Calculated properties

When SnAgNi₂ [F4̄3m] is calculated with LDA, the mean density of states in a window of roughly ±0.2 eV centred on EF is 0.599 states/eV per atom and the average Fermi velocity is 5.893 10⁵ m/s.

When Cr₂Sr₂O₅ [Pmmm] (on the lattice of Sr2Ti2O5) is calculated with LDA, the mean density of states in a window of roughly ±0.2 eV centred on EF is 0.683 states/eV per atom, the spin polarization near the Fermi level is 85.30 % and the maximum spin magnetic moment on a single atom is 2.522 Bohr magnetons.

We ran WC on Pd₇Co [Fm3̄m] (remark: doubtful: the cell isn't fully relaxed) and found that its mean density of states in a window of roughly ±0.2 eV centred on EF is 1.678 states/eV per atom, its spin polarization near the Fermi level is -47.33 % and its maximum spin magnetic moment on a single atom is 2.213 Bohr magnetons.

When AgGe₂P₃ [Imm2] is calculated with GGA-PBEsol, the mean density of states in a window of roughly ±0.2 eV centred on EF is 0.119 states/eV per atom, the VRH shear modulus G is 36.16 GPa, the Young's modulus (Voigt–Reuss–Hill average) is 94.01 GPa, the Poisson's ratio (Hill) is 0.300, the polycrystalline P-wave velocity is 5.225 km/s and the vt (polycrystal) is 2.793 km/s.

We ran r²SCAN on Ni₂Fe₇ [P3̄m1] (+2.4% biaxial strain in the (0001) plane) and found that its mean density of states in a window of roughly ±0.2 eV centred on EF is 0.588 states/eV per atom, its spin polarization near the Fermi level is -53.85 %, its maximum spin magnetic moment on a single atom is 3.063 Bohr magnetons, its orbital magnetic moment μL of the most magnetic species is 0.049 Bohr magnetons, its strain-induced change in total energy is 15.41 meV per atom and its average of the two in-plane principal stresses (tension taken as positive) is 8.620 GPa.

When AuMgSb [F4̄3m] (+1% biaxial strain in the (001) plane) is calculated with WC, the mean density of states in a window of roughly ±0.2 eV centred on EF is 0.186 states/eV per atom and the average Fermi velocity is 7.063 10⁵ m/s.

When Hf₄C₃O [Cmmm] is calculated with vdW-DF-C09, the mean density of states in a window of roughly ±0.2 eV centred on EF is 0.221 states/eV per atom.

When Ir₃SmB [Pm3̄m] (-0.75% biaxial strain in the (001) plane) is calculated with GGA-PBEsol, the mean density of states in a window of roughly ±0.2 eV centred on EF is 2.010 states/eV per atom, the spin polarization near the Fermi level is 74.70 %, the maximum spin magnetic moment on a single atom is 5.129 Bohr magnetons, the strain-induced change in total energy is 2.523 meV per atom and the average of the two in-plane principal stresses (tension taken as positive) is -3.655 GPa.

We ran r²SCAN on Ta6NiAl [Pm-3] and found that its mean density of states in a window of roughly ±0.2 eV centred on EF is 1.278 states/eV per atom, its VRH shear modulus G is 89.45 GPa, its Young's modulus (Voigt–Reuss–Hill average) is 233.4 GPa, its stiffness matrix element C11 is 371.7 GPa, its stiffness matrix element C12 is 112.8 GPa and its stiffness matrix element C44 is 69.58 GPa.

We ran r²SCAN+rVV10 on NbCrN [P4/nmm] (-0.5% uniaxial strain along [110]) and found that its mean density of states in a window of roughly ±0.2 eV centred on EF is 0.362 states/eV per atom.

When U₃Si [I4/mcm] (+1.6% biaxial strain in the (100) plane) is calculated with GGA-PBEsol, the mean density of states in a window of roughly ±0.2 eV centred on EF is 2.205 states/eV per atom, the strain-induced change in total energy is 9.615 meV per atom and the average of the two in-plane principal stresses (tension taken as positive) is 4.953 GPa.

We ran r²SCAN+SOC on ScPt6Zn [P4/mmm] and found that its mean density of states in a window of roughly ±0.2 eV centred on EF is 0.716 states/eV per atom.

We ran LDA (VWN) on Nb [Cccm] and found that its mean density of states in a window of roughly ±0.2 eV centred on EF is 1.102 states/eV per atom.

When a 2D sheet of CuCl₂ (-1.2% uniaxial strain in its plane, at right angles to a shortest lattice vector) is calculated with LDA, the mean density of states in a window of roughly ±0.2 eV centred on EF is 1.048 states/eV per atom and the maximum spin magnetic moment on a single atom is 0.000 Bohr magnetons.

We ran OFR2 on SnMg₇ [P6̄m2] (remark: doubtful) and found that its mean density of states in a window of roughly ±0.2 eV centred on EF is 0.476 states/eV per atom.

We ran rev-vdW-DF2 on HfVSe₃Te [Pm] and found that its mean density of states in a window of roughly ±0.2 eV centred on EF is 0.525 states/eV per atom and its maximum spin magnetic moment on a single atom is 1.298 Bohr magnetons.